Crystal	Symmetry	Functional	Result
Li2Ge2AsP	Pm	B3PW91	V/N 20 Å^3/atom
trigonal MoSi₅Sn₆	P3m1	hybrid DFT (HSE06)	density of electronic states g(E) within roughly 0.4 eV on either side of the Fermi level 0.102 states/eV per atom; spin polarization near the Fermi level 28.38 %; max. atomic spin moment ms 2.185 μB